Relaxed structures from a DFT study of P substituting for Si at the coincidence interface of C54 TiSi2(001) with Ti-terminated TiN(111)

They can include metastable forms and reference structures, such as a clean host or a free molecule. Learned potentials proposed many of the starting structures, and made any amorphous part.

A periodic cell (N57PSi83Ti118), relaxed in r2SCAN with the first 59 atoms held:
259
Lattice="11.873 4.1324 0 2.3153 12.3972 0 -0.4881 -0.3071 22.7451" pbc="T T T"
N 1.489 0.721 18.71
N 5.993 2.881 18.668
N 3.136 3.07 18.7
N 7.623 5.269 18.695
N 4.684 5.479 18.718
N 9.222 7.666 18.739
N 3.45 8.088 18.72
N 10.833 10.036 18.676
N 7.937 10.29 18.726
N 2.166 10.709 18.737
N 12.441 12.46 18.709
N 9.554 12.662 18.678
N 6.671 12.865 18.701
N 11.152 15.067 18.676
N 10.489 5.062 18.759
N 1.853 5.725 18.753
N 12.097 7.457 18.769
N 6.315 7.886 18.763
N 5.061 10.464 18.775
Ti 6.109 4.567 19.762
Ti 10.93 11.698 19.77
Ti 0.026 -0.016 19.913
Ti 4.564 2.109 19.883
Ti 1.655 2.391 19.912
Ti 8.968 4.285 19.94
Ti 7.717 6.919 19.888
Ti 4.81 7.104 19.927
Ti 12.232 9.164 19.925
Ti 9.324 9.356 19.869
Ti 3.497 9.743 19.923
Ti 8.077 11.992 19.931
Ti 5.141 12.143 19.874
Ti 12.467 14.15 19.894
Ti 9.672 14.332 19.906
Ti 3.227 4.673 19.955
Ti 10.572 6.721 20.025
Ti 1.941 7.447 19.95
Ti 6.492 9.552 20.028
Si 1.203 1.204 22.134
Si 3.486 2.709 22.093
Si 8.522 5.519 22.101
Si 6.182 6.657 22.086
Si 1.659 9.376 22.079
Si 10.833 9.557 22.088
Si 8.543 10.79 22.101
Si 3.856 11.013 22.117
Si 8.488 13.602 22.071
Si 10.798 15.091 22.109
Si 3.765 5.577 22.229
Si 1.316 6.602 22.236
Ti 6.071 3.892 22.257
Ti 1.279 3.96 22.319
Ti 10.782 3.991 22.339
Ti 3.899 8.213 22.34
Ti 8.494 8.15 22.325
Ti 6.212 12.269 22.303
Ti 10.915 12.4 22.256
Si 10.831 6.714 22.496
Si 6.184 9.599 22.482
Ti 5.416 2.252 1.526
Ti 12.552 14.648 1.533
Si 3.074 3.663 1.63
Si 7.854 3.651 1.593
Si 5.361 4.996 1.605
Ti 7.797 6.377 1.619
Si 3.029 9.1 1.637
Ti 10.176 10.512 1.602
Si 3.06 11.89 1.625
Si 12.603 11.91 1.598
Si 5.345 13.264 1.596
Si 10.108 13.257 1.579
Ti 0.704 2.222 1.719
Si 10.124 5.023 1.689
Ti 3.043 6.379 1.683
Si 5.475 7.762 1.705
Si 10.168 7.769 1.724
Si 7.8 9.111 1.714
Si 12.494 9.116 1.682
Ti 5.387 10.535 1.702
Si 7.84 11.864 1.651
Si 5.475 3.625 3.743
Si 10.205 11.929 3.739
Si 7.718 13.271 3.73
Si 12.474 13.276 3.737
Si 0.645 0.822 3.818
Ti 3.051 2.249 3.758
Si 0.709 3.644 3.801
Si 10.23 3.63 3.773
Si 3.02 4.984 3.79
Si 7.758 4.966 3.785
Ti 5.424 6.351 3.797
Ti 10.175 6.368 3.834
Si 7.829 7.747 3.811
Si 3.073 7.769 3.792
Si 5.387 9.118 3.804
Si 10.14 9.145 3.79
Ti 3.021 10.514 3.782
Ti 7.792 10.521 3.801
Ti 12.542 10.536 3.769
Si 5.433 11.936 3.798
Ti 10.133 14.648 3.752
Si 4.306 1.604 5.875
Si 1.833 2.891 5.908
Si 6.589 2.934 5.92
Ti 4.242 4.315 5.915
Ti 8.999 4.308 5.941
Si 1.878 5.702 5.894
Si 6.658 5.68 5.949
Si 4.195 7.058 5.903
Ti 6.596 8.423 5.922
Ti 11.348 8.442 5.9
Ti 1.841 8.482 5.889
Si 4.245 9.848 5.904
Si 9.002 9.813 5.909
Si 6.555 11.185 5.898
Si 11.313 11.223 5.875
Ti 4.211 12.582 5.944
Ti 8.962 12.59 5.863
Si 11.378 13.991 5.908
Si 11.421 5.681 5.956
Si 8.93 7.028 5.953
Si 13.659 15.331 5.952
Ti 1.844 4.289 8.03
Si 11.241 7.041 8.006
Si 1.8 7.089 7.955
Ti 4.225 8.455 8.01
Si 6.64 9.842 8.011
Si 11.338 9.85 7.98
Si 8.969 11.186 7.979
Ti 6.569 12.606 7.98
Si 9.025 13.938 8.003
Si 1.915 1.558 8.123
Si 4.208 2.935 8.065
Si 4.207 5.727 8.07
Si 9.015 5.696 8.116
Si 6.52 7.044 8.079
Ti 8.954 8.443 8.091
Si 1.911 9.833 8.091
Si 4.187 11.169 8.069
Ti 11.345 12.575 8.079
Si 11.284 15.303 8.1
Ti 6.581 4.313 8.165
Ti 11.4 4.309 8.162
P 12.431 9.061 9.941
Si 7.815 11.919 9.947
Ti 5.561 2.257 10.096
Ti 0.545 2.385 10.123
Ti 2.756 6.243 10.094
Ti 10.199 10.477 10.117
Ti 5.49 10.557 10.123
Ti 7.678 6.218 10.175
Si 5.493 7.926 10.193
Si 3.039 8.897 10.237
Ti 12.61 14.81 10.18
Si 3.024 3.436 10.343
Si 7.864 3.544 10.327
Si 3.313 11.876 10.346
Si 10.098 13.112 10.348
Si 5.613 13.284 10.313
Si 10.176 5.082 10.363
Si 5.073 5.197 10.371
Si 9.964 7.817 10.356
Si 7.812 9.123 10.353
Si 12.462 12.108 10.398
Ti 12.194 9.116 12.355
Ti 8.094 11.944 12.413
Ti 4.451 2.145 12.527
Ti 8.993 4.327 12.526
Ti 6.197 4.515 12.53
Ti 3.292 4.781 12.513
Ti 10.593 6.679 12.508
Ti 4.851 7.086 12.478
Ti 1.983 7.425 12.518
Ti 6.43 9.504 12.521
Ti 3.562 9.856 12.492
Ti 5.139 12.135 12.535
Ti 9.693 14.376 12.502
Ti -0.088 0.025 12.554
Ti 1.65 2.377 12.559
Ti 7.746 6.973 12.649
Ti 9.343 9.311 12.573
Ti 10.949 11.739 12.561
Ti 12.554 14.09 12.668
N 2.987 1.41 13.73
N 0.12 1.664 13.734
N 4.627 3.821 13.697
N 1.732 4.061 13.658
N 6.228 6.206 13.718
N 3.344 6.441 13.711
N 10.739 8.38 13.699
N 4.938 8.805 13.684
N 2.106 9.051 13.722
N 12.351 10.771 13.674
N 9.441 10.998 13.703
N 6.569 11.205 13.673
N 3.654 11.46 13.739
N 11.041 13.393 13.742
N 8.177 13.601 13.683
N 7.511 3.599 13.755
N 9.113 6.002 13.751
N 7.833 8.627 13.758
N 12.671 15.78 13.766
Ti 5.981 2.876 14.916
Ti 3.111 3.093 14.939
Ti 4.733 5.489 14.931
Ti 1.839 5.699 14.902
Ti 12.104 7.46 14.92
Ti 3.455 8.105 14.937
Ti 10.851 10.057 14.91
Ti 7.94 10.276 14.933
Ti 5.065 10.482 14.929
Ti 9.561 12.663 14.919
Ti 6.676 12.868 14.912
Ti 1.49 0.705 14.952
Ti 10.481 5.061 14.964
Ti 7.605 5.273 14.954
Ti 9.223 7.679 14.973
Ti 6.33 7.885 14.961
Ti 2.199 10.706 14.967
Ti 12.458 12.447 14.953
Ti 11.174 15.057 14.968
N -0.008 -0.01 16.24
N 4.485 2.145 16.197
N 1.606 2.381 16.221
N 8.992 4.34 16.229
N 6.098 4.546 16.204
N 3.217 4.767 16.203
N 10.613 6.725 16.231
N 7.724 6.945 16.232
N 4.832 7.157 16.221
N 1.961 7.371 16.212
N 12.221 9.116 16.206
N 9.334 9.33 16.217
N 6.445 9.544 16.229
N 3.576 9.763 16.231
N 10.942 11.717 16.201
N 8.053 11.938 16.205
N 5.186 12.15 16.216
N 12.567 14.118 16.23
N 9.672 14.325 16.205
Ti 2.984 1.427 17.488
Ti 0.116 1.661 17.527
Ti 7.49 3.608 17.466
Ti 4.591 3.825 17.469
Ti 1.725 4.047 17.511
Ti 9.105 5.999 17.52
Ti 6.208 6.22 17.484
Ti 3.339 6.424 17.501
Ti 10.727 8.386 17.505
Ti 7.818 8.602 17.526
Ti 4.952 8.829 17.531
Ti 2.059 9.041 17.501
Ti 12.336 10.778 17.472
Ti 9.44 10.982 17.462
Ti 6.561 11.204 17.511
Ti 3.684 11.435 17.499
Ti 11.061 13.392 17.474
Ti 8.184 13.603 17.471
Ti 12.685 15.79 17.519

A periodic cell (N57PSi83Ti118), relaxed in r2SCAN with the first 59 atoms held:
259
Lattice="11.873 4.1324 0 2.3153 12.3972 0 -0.4881 -0.3071 22.7451" pbc="T T T"
N 1.489 0.721 18.71
N 5.993 2.881 18.668
N 3.136 3.07 18.7
N 7.623 5.269 18.695
N 4.684 5.479 18.718
N 9.222 7.666 18.739
N 3.45 8.088 18.72
N 10.833 10.036 18.676
N 7.937 10.29 18.726
N 2.166 10.709 18.737
N 12.441 12.46 18.709
N 9.554 12.662 18.678
N 6.671 12.865 18.701
N 11.152 15.067 18.676
N 10.489 5.062 18.759
N 1.853 5.725 18.753
N 12.097 7.457 18.769
N 6.315 7.886 18.763
N 5.061 10.464 18.775
Ti 6.109 4.567 19.762
Ti 10.93 11.698 19.77
Ti 0.026 -0.016 19.913
Ti 4.564 2.109 19.883
Ti 1.655 2.391 19.912
Ti 8.968 4.285 19.94
Ti 7.717 6.919 19.888
Ti 4.81 7.104 19.927
Ti 12.232 9.164 19.925
Ti 9.324 9.356 19.869
Ti 3.497 9.743 19.923
Ti 8.077 11.992 19.931
Ti 5.141 12.143 19.874
Ti 12.467 14.15 19.894
Ti 9.672 14.332 19.906
Ti 3.227 4.673 19.955
Ti 10.572 6.721 20.025
Ti 1.941 7.447 19.95
Ti 6.492 9.552 20.028
Si 1.203 1.204 22.134
Si 3.486 2.709 22.093
Si 8.522 5.519 22.101
Si 6.182 6.657 22.086
Si 1.659 9.376 22.079
Si 10.833 9.557 22.088
Si 8.543 10.79 22.101
Si 3.856 11.013 22.117
Si 8.488 13.602 22.071
Si 10.798 15.091 22.109
Si 3.765 5.577 22.229
Si 1.316 6.602 22.236
Ti 6.071 3.892 22.257
Ti 1.279 3.96 22.319
Ti 10.782 3.991 22.339
Ti 3.899 8.213 22.34
Ti 8.494 8.15 22.325
Ti 6.212 12.269 22.303
Ti 10.915 12.4 22.256
Si 10.831 6.714 22.496
Si 6.184 9.599 22.482
Ti 5.421 2.256 1.526
Ti 12.556 14.651 1.534
Si 3.078 3.669 1.629
Si 7.86 3.656 1.591
Si 5.366 5.001 1.604
Ti 7.803 6.381 1.618
Si 3.033 9.106 1.638
Ti 10.181 10.518 1.603
Si 3.064 11.896 1.626
Si 12.608 11.914 1.599
Si 5.349 13.27 1.597
Si 10.113 13.26 1.581
Ti 0.708 2.227 1.719
Si 10.129 5.027 1.691
Ti 3.049 6.385 1.683
Si 5.48 7.768 1.704
Si 10.173 7.774 1.724
Si 7.805 9.117 1.714
Si 12.5 9.123 1.683
Ti 5.393 10.541 1.702
Si 7.845 11.871 1.651
Si 5.486 3.633 3.737
Si 10.213 11.935 3.741
Si 7.728 13.276 3.734
Si 12.486 13.281 3.741
Si 0.655 0.832 3.824
Ti 3.066 2.254 3.759
Si 10.242 3.634 3.772
Si 0.717 3.651 3.798
Si 3.029 4.991 3.789
Si 7.771 4.971 3.785
Ti 5.437 6.356 3.794
Ti 10.188 6.375 3.836
Si 3.081 7.776 3.791
Si 7.841 7.751 3.808
Si 5.397 9.125 3.803
Si 10.148 9.152 3.791
Ti 3.034 10.52 3.785
Ti 7.799 10.528 3.799
Ti 12.549 10.543 3.773
Si 5.443 11.942 3.799
Ti 10.145 14.655 3.75
Si 4.318 1.61 5.884
Si 1.845 2.901 5.898
Si 6.601 2.948 5.912
Ti 4.255 4.315 5.912
Ti 9.02 4.322 5.94
Si 1.889 5.716 5.89
Si 6.675 5.693 5.95
Si 4.207 7.059 5.898
Ti 6.607 8.425 5.915
Ti 11.359 8.448 5.901
Ti 1.851 8.483 5.895
Si 4.256 9.848 5.906
Si 9.008 9.815 5.901
Si 6.565 11.195 5.905
Si 11.316 11.219 5.887
Ti 4.222 12.583 5.943
Ti 8.971 12.594 5.868
Si 11.392 14.004 5.904
Si 11.434 5.696 5.966
Si 8.946 7.042 5.956
Si 13.675 15.344 5.951
Ti 1.89 4.303 7.993
Si 1.808 7.074 7.988
Si 11.309 7.102 8.044
Ti 4.236 8.447 8.006
Si 6.656 9.822 7.984
Si 11.362 9.859 7.994
Si 8.98 11.196 7.982
Ti 6.607 12.612 8.02
Si 9.077 13.994 7.973
Si 1.933 1.578 8.086
Si 4.229 2.951 8.089
Si 4.255 5.728 8.054
Si 9.049 5.715 8.11
Si 6.55 7.057 8.095
Ti 8.978 8.463 8.094
Si 1.931 9.842 8.076
Si 4.233 11.17 8.075
Ti 11.362 12.594 8.072
Si 11.31 15.326 8.102
Ti 6.61 4.325 8.154
Ti 11.429 4.317 8.172
P 7.863 11.973 9.945
Si 12.502 9.076 9.967
Ti 5.579 2.159 10.093
Ti 0.587 2.263 10.127
Ti 2.914 6.335 10.099
Ti 10.142 10.536 10.118
Ti 5.621 10.634 10.112
Ti 7.745 6.234 10.178
Si 5.466 7.956 10.213
Si 3.028 8.966 10.199
Ti 12.635 14.791 10.175
Si 2.924 3.562 10.318
Si 7.849 3.555 10.327
Si 10.155 7.883 10.335
Si 10.261 13.191 10.338
Si 5.465 13.413 10.321
Si 5.142 5.145 10.361
Si 10.175 5.073 10.363
Si 7.844 9.004 10.383
Si 3.335 11.77 10.351
Si 12.5 12 10.351
Ti 12.17 9.104 12.414
Ti 8.077 11.933 12.365
Ti -0.089 0.02 12.546
Ti 4.45 2.156 12.53
Ti 8.991 4.329 12.526
Ti 6.196 4.514 12.545
Ti 3.292 4.793 12.52
Ti 10.59 6.67 12.509
Ti 4.847 7.085 12.493
Ti 1.978 7.424 12.513
Ti 6.43 9.498 12.522
Ti 3.561 9.857 12.48
Ti 5.133 12.14 12.527
Ti 9.69 14.37 12.498
Ti 1.654 2.385 12.557
Ti 9.338 9.309 12.573
Ti 10.944 11.738 12.552
Ti 7.733 6.97 12.66
Ti 12.544 14.088 12.662
N 2.987 1.412 13.732
N 0.12 1.662 13.731
N 4.625 3.822 13.7
N 1.731 4.064 13.665
N 6.224 6.204 13.726
N 3.34 6.444 13.719
N 10.725 8.371 13.714
N 4.935 8.806 13.686
N 2.102 9.052 13.714
N 12.346 10.773 13.673
N 9.434 10.999 13.697
N 6.566 11.206 13.668
N 3.653 11.459 13.738
N 11.036 13.39 13.742
N 8.17 13.595 13.674
N 7.512 3.595 13.758
N 9.108 6 13.753
N 7.83 8.627 13.764
N 12.67 15.778 13.76
Ti 1.489 0.706 14.948
Ti 5.978 2.875 14.918
Ti 3.108 3.096 14.94
Ti 4.732 5.487 14.937
Ti 1.839 5.702 14.908
Ti 12.103 7.456 14.927
Ti 3.451 8.106 14.934
Ti 10.848 10.057 14.913
Ti 7.937 10.277 14.929
Ti 5.063 10.481 14.924
Ti 12.454 12.441 14.948
Ti 9.553 12.662 14.909
Ti 6.677 12.867 14.906
Ti 10.478 5.058 14.962
Ti 7.603 5.272 14.96
Ti 9.223 7.679 14.975
Ti 6.327 7.884 14.964
Ti 2.196 10.704 14.962
Ti 11.173 15.054 14.966
N -0.009 -0.012 16.238
N 4.483 2.143 16.196
N 1.605 2.379 16.223
N 8.992 4.337 16.229
N 6.096 4.545 16.207
N 3.214 4.767 16.208
N 10.611 6.723 16.232
N 7.722 6.944 16.235
N 4.829 7.158 16.223
N 1.959 7.373 16.214
N 12.218 9.116 16.208
N 9.331 9.33 16.218
N 6.443 9.545 16.229
N 3.575 9.763 16.229
N 10.94 11.717 16.199
N 8.051 11.938 16.203
N 5.184 12.149 16.212
N 12.567 14.117 16.227
N 9.671 14.323 16.203
Ti 2.984 1.427 17.487
Ti 0.115 1.66 17.527
Ti 7.49 3.607 17.465
Ti 4.591 3.825 17.47
Ti 1.723 4.046 17.512
Ti 9.105 5.998 17.522
Ti 6.207 6.22 17.487
Ti 3.338 6.424 17.503
Ti 10.726 8.386 17.506
Ti 7.817 8.602 17.526
Ti 4.951 8.83 17.531
Ti 2.058 9.042 17.5
Ti 12.335 10.778 17.474
Ti 9.438 10.982 17.461
Ti 6.561 11.204 17.509
Ti 3.683 11.435 17.497
Ti 11.06 13.391 17.472
Ti 8.184 13.602 17.47
Ti 12.685 15.789 17.519

A periodic cell (N57PSi83Ti118), relaxed in r2SCAN with the first 59 atoms held:
259
Lattice="11.873 4.1324 0 2.3153 12.3972 0 -0.4881 -0.3071 22.7451" pbc="T T T"
N 1.489 0.721 18.71
N 5.993 2.881 18.668
N 3.136 3.07 18.7
N 7.623 5.269 18.695
N 4.684 5.479 18.718
N 9.222 7.666 18.739
N 3.45 8.088 18.72
N 10.833 10.036 18.676
N 7.937 10.29 18.726
N 2.166 10.709 18.737
N 12.441 12.46 18.709
N 9.554 12.662 18.678
N 6.671 12.865 18.701
N 11.152 15.067 18.676
N 10.489 5.062 18.759
N 1.853 5.725 18.753
N 12.097 7.457 18.769
N 6.315 7.886 18.763
N 5.061 10.464 18.775
Ti 6.109 4.567 19.762
Ti 10.93 11.698 19.77
Ti 0.026 -0.016 19.913
Ti 4.564 2.109 19.883
Ti 1.655 2.391 19.912
Ti 8.968 4.285 19.94
Ti 7.717 6.919 19.888
Ti 4.81 7.104 19.927
Ti 12.232 9.164 19.925
Ti 9.324 9.356 19.869
Ti 3.497 9.743 19.923
Ti 8.077 11.992 19.931
Ti 5.141 12.143 19.874
Ti 12.467 14.15 19.894
Ti 9.672 14.332 19.906
Ti 3.227 4.673 19.955
Ti 10.572 6.721 20.025
Ti 1.941 7.447 19.95
Ti 6.492 9.552 20.028
Si 1.203 1.204 22.134
Si 3.486 2.709 22.093
Si 8.522 5.519 22.101
Si 6.182 6.657 22.086
Si 1.659 9.376 22.079
Si 10.833 9.557 22.088
Si 8.543 10.79 22.101
Si 3.856 11.013 22.117
Si 8.488 13.602 22.071
Si 10.798 15.091 22.109
Si 3.765 5.577 22.229
Si 1.316 6.602 22.236
Ti 6.071 3.892 22.257
Ti 1.279 3.96 22.319
Ti 10.782 3.991 22.339
Ti 3.899 8.213 22.34
Ti 8.494 8.15 22.325
Ti 6.212 12.269 22.303
Ti 10.915 12.4 22.256
Si 10.831 6.714 22.496
Si 6.184 9.599 22.482
Ti 5.429 2.27 1.525
Ti 12.563 14.664 1.534
Si 3.087 3.683 1.626
Si 7.868 3.67 1.591
Si 5.376 5.013 1.608
Ti 7.812 6.395 1.621
Si 3.041 9.119 1.639
Ti 10.19 10.531 1.601
Si 3.072 11.908 1.625
Si 7.854 11.883 1.648
Si 12.617 11.927 1.598
Si 5.358 13.281 1.595
Si 10.122 13.273 1.581
Ti 0.717 2.241 1.718
Si 10.138 5.042 1.689
Ti 3.058 6.399 1.684
Si 5.489 7.78 1.706
Si 10.181 7.79 1.723
Si 7.813 9.13 1.715
Si 12.509 9.137 1.683
Ti 5.401 10.552 1.703
Si 5.504 3.648 3.74
Si 10.232 11.95 3.738
Si 7.743 13.292 3.726
Si 12.504 13.298 3.743
Si 0.669 0.848 3.819
Ti 3.079 2.272 3.752
Si 0.735 3.669 3.795
Si 10.256 3.651 3.769
Si 3.048 5.005 3.788
Si 7.786 4.988 3.79
Ti 5.452 6.374 3.803
Ti 10.203 6.391 3.832
Si 3.099 7.792 3.794
Si 7.853 7.768 3.813
Si 5.417 9.139 3.809
Si 10.166 9.169 3.788
Ti 3.053 10.534 3.786
Ti 7.816 10.542 3.8
Ti 12.568 10.56 3.773
Si 5.461 11.958 3.796
Ti 10.161 14.67 3.752
Si 4.34 1.641 5.867
Si 1.867 2.928 5.897
Si 6.626 2.966 5.922
Ti 9.04 4.342 5.944
Ti 4.279 4.35 5.913
Si 1.917 5.739 5.888
Si 4.228 7.096 5.915
Ti 1.875 8.509 5.897
Ti 6.634 8.454 5.93
Ti 11.382 8.475 5.894
Si 9.033 9.844 5.904
Si 4.285 9.869 5.917
Si 6.588 11.215 5.899
Si 11.341 11.244 5.884
Ti 4.244 12.613 5.936
Ti 8.994 12.624 5.856
Si 11.413 14.025 5.909
Si 13.696 15.377 5.936
Si 6.697 5.714 5.955
Si 11.454 5.727 5.959
Si 8.968 7.066 5.954
Ti 1.915 4.327 7.995
Si 1.81 7.074 7.977
Si 11.338 7.131 8.036
Si 6.686 9.88 8.021
Si 11.39 9.885 7.989
Si 9.019 11.227 7.962
Ti 6.61 12.647 7.97
Si 9.068 13.974 8.001
Si 1.966 1.608 8.091
Si 4.253 2.977 8.072
Si 9.081 5.739 8.102
Si 4.279 5.761 8.066
Si 6.595 7.072 8.099
Ti 4.266 8.488 8.061
Ti 9.01 8.486 8.095
Si 1.934 9.885 8.052
Si 4.227 11.22 8.057
Ti 11.391 12.62 8.076
Si 11.325 15.342 8.12
Ti 6.636 4.345 8.163
Ti 11.45 4.349 8.152
Si 7.862 11.951 9.931
Si 12.563 9.149 9.982
Ti 0.604 2.348 10.127
Ti 5.602 2.294 10.101
Ti 2.973 6.456 10.102
Ti 10.195 10.543 10.117
Ti 5.496 10.568 10.116
Ti 7.833 6.293 10.179
Si 5.618 7.917 10.246
P 3.111 9.057 10.163
Ti 12.715 14.796 10.179
Si 2.981 3.547 10.304
Si 7.898 3.595 10.331
Si 10.177 7.923 10.34
Si 3.409 12.079 10.324
Si 10.191 13.17 10.344
Si 5.681 13.325 10.317
Si 10.224 5.076 10.367
Si 5.158 5.164 10.364
Si 7.869 9.181 10.351
Si 12.485 12.038 10.363
Ti 12.146 9.089 12.417
Ti 3.543 9.84 12.43
Ti 8.076 11.931 12.408
Ti -0.085 0.011 12.541
Ti 4.448 2.145 12.521
Ti 8.999 4.334 12.53
Ti 6.195 4.508 12.549
Ti 3.287 4.79 12.513
Ti 10.582 6.671 12.504
Ti 4.85 7.076 12.499
Ti 1.963 7.407 12.52
Ti 6.423 9.492 12.514
Ti 5.137 12.13 12.527
Ti 9.687 14.376 12.499
Ti 1.646 2.377 12.558
Ti 9.333 9.306 12.568
Ti 10.935 11.736 12.561
Ti 7.72 6.959 12.668
Ti 12.531 14.088 12.669
N 2.983 1.406 13.723
N 0.115 1.655 13.726
N 4.62 3.819 13.696
N 1.726 4.059 13.657
N 6.216 6.196 13.731
N 3.335 6.436 13.721
N 10.716 8.365 13.719
N 4.927 8.799 13.68
N 2.097 9.045 13.7
N 12.34 10.764 13.673
N 9.431 10.992 13.702
N 6.56 11.197 13.67
N 3.651 11.441 13.72
N 11.027 13.387 13.746
N 8.169 13.596 13.678
N 7.513 3.594 13.76
N 9.104 5.999 13.759
N 7.825 8.621 13.759
N 12.668 15.775 13.763
Ti 1.487 0.699 14.944
Ti 5.974 2.871 14.917
Ti 3.103 3.09 14.936
Ti 4.726 5.484 14.939
Ti 1.832 5.693 14.91
Ti 12.102 7.449 14.927
Ti 3.444 8.101 14.928
Ti 10.842 10.056 14.916
Ti 7.931 10.27 14.933
Ti 5.058 10.476 14.917
Ti 12.449 12.437 14.948
Ti 9.553 12.66 14.917
Ti 6.671 12.866 14.909
Ti 10.478 5.055 14.962
Ti 7.599 5.268 14.965
Ti 9.221 7.676 14.975
Ti 6.325 7.877 14.968
Ti 2.194 10.697 14.955
Ti 11.17 15.051 14.97
N -0.01 -0.016 16.234
N 4.481 2.142 16.196
N 1.603 2.374 16.22
N 8.992 4.336 16.23
N 6.094 4.542 16.208
N 3.21 4.762 16.207
N 10.609 6.721 16.233
N 7.72 6.943 16.238
N 4.824 7.156 16.223
N 1.957 7.37 16.212
N 12.216 9.112 16.209
N 9.328 9.328 16.22
N 6.439 9.543 16.228
N 3.572 9.759 16.225
N 10.937 11.715 16.203
N 8.047 11.935 16.204
N 5.182 12.145 16.21
N 12.566 14.115 16.226
N 9.668 14.322 16.206
Ti 2.982 1.426 17.486
Ti 0.115 1.659 17.526
Ti 7.489 3.606 17.466
Ti 4.59 3.824 17.469
Ti 1.722 4.045 17.512
Ti 9.104 5.997 17.521
Ti 6.205 6.219 17.488
Ti 3.337 6.423 17.503
Ti 10.725 8.385 17.506
Ti 7.815 8.601 17.527
Ti 4.95 8.829 17.528
Ti 2.057 9.041 17.499
Ti 12.334 10.778 17.473
Ti 9.437 10.981 17.462
Ti 6.559 11.203 17.509
Ti 3.682 11.433 17.495
Ti 11.06 13.39 17.473
Ti 8.182 13.601 17.471
Ti 12.685 15.788 17.518
